Simulation summary

2H-aluminium nitride, zinc–calcium defect pair (ZnAl–CaAl), charge 0, spin 1, about C1 symmetry, nucleus: Al with 4 N at 1.86 to 1.90 Å, 1.9 Å from the atom with the most spin, the higher in isotropic coupling's size of 2 such
functional: PBEsol on HSE06 geometries
quadrupole coupling constant CQ(²⁷Al): 4.50 MHz
∫(ρ↑ − ρ↓) dV over the atom's Voronoi cell: -0.001 electrons

sapphire (aluminum(III) oxide), niobium incorporated on the aluminum sublattice (NbAl), charge -1, spin 3/2, about C3 symmetry, nucleus: Al with 6 O at 1.84 to 2.01 Å, 3.52 Å from the atom with the most spin, mean of 3 alike
functional: HSE06
quadrupole coupling constant CQ(²⁷Al): -7.15 MHz
asymmetry parameter η: 0.25
∫(ρ↑ − ρ↓) dV over the atom's Voronoi cell: 0.005 electrons
s-orbital spin population in the atom's PAW sphere: 0.002 electrons
p-orbital spin population in the atom's PAW sphere: 0.002 electrons
d-projected spin magnetization within the atom's PAW sphere: 0.001 electrons

beta-trisilicon tetranitride (#176), silicon–aluminum defect pair (SiN–AlSi), charge +1, spin 1/2, on the N site with 3 Si at a mean 1.73 Å, about C1 symmetry, nucleus: Al with 3 N at 1.77 to 1.79 Å and 1 Si at 2.49 Å, part of the defect, 2.49 Å from the atom with the most spin
functional: DD-PBE0 on HSE06 geometries
remark: this charge is never the stable one
quadrupole coupling constant CQ(²⁷Al): 24.7 MHz
∫(ρ↑ − ρ↓) dV over the atom's Voronoi cell: 0.096 electrons